First-principles data

Q: What does PBEsol give for tetragonal Dy4SiSe3 [I4/mmm] (remark: doubtful: the run may have ended in a false, metastable or unconverged electronic or spin state)?
A: The E_f is -1.7 eV/atom.

Q: What does SevenNet-0 (machine-learned potential) give for tetragonal intermetallic CoPt2Ni9 [P4/mmm] (uniaxially strained by -0.8% along [100])?
A: The mean atomic volume is 12 Å³ per atom.

Q: What does HSE12s+SOC give for cubic indium telluride In7Te [Fm-3m] (remark: doubtful)?
A: The DOS near EF (about ±0.2 eV) is 0.406 states/eV per atom.

Q: What does PET-OMat-S (machine-learned potential) give for hexagonal yttrium nickel germanide Y2NiGe3 [P6/mmm] (remark: without LO-TO splitting)?
A: The maximum zone-center phonon frequency (no LO-TO splitting) is 300 cm⁻¹.

Task: estimate the MS-B86bl result for tetragonal titanium germanide Ti2Ge [I4/mcm].
Answer: mean atomic volume 16 Å³ per atom

Task: estimate the SevenNet-l3i5 (machine-learned potential) result for monoclinic calcium zirconium oxide Ca2Zr3O8 [C2/m].
Answer: mean atomic volume 15 Å³ per atom

Q: What does PBEsol give for orthorhombic lanthanum copper silver silicide LaCuAg3Si2 [Amm2]?
A: The mean atomic volume is 18 Å³ per atom.

Q: What does MS0 give for TiVO4 [I-4m2]?
A: The DOS near EF (about ±0.2 eV) is 0.563 states/eV per atom, the spin polarization near the Fermi level is 100 % and the highest spin moment of any atom is 1.080 μ_B.